First-principles data

Crystal	System	Functional	Remark	Result
reaction Al(N(CH3)2)Br2* → Al(N(CH3)2)Br* + Br* on Al-terminated D023-ZrAl3(110)	-	rev-vdW-DF2	-	d_TS(Al-Br), breaking bond 3.05 Å; magnitude of the TS imaginary frequency with the slab atoms held fixed 42 cm^-1; Q_ads^TS (Bader, net) -1.28 e; ΔZPE‡ (forward) -0.01 eV
the reaction Al(CH3)3Br* → Al(CH3)3* + Br* on Al-terminated Al3Ta(110) precovered with 8.6 C per nm²	1.4 nm² cell	rev-vdW-DF2	the layer has a lower arrangement that the search missed; the surface itself rearranges; counts from the reactant's rearranged layer; may include a further rebuilding of the surface	d_TS(Al-Br), breaking bond 4.04 Å; magnitude of the TS imaginary frequency with the slab atoms held fixed 45 cm^-1; ΔZPE‡ (forward) -0.05 eV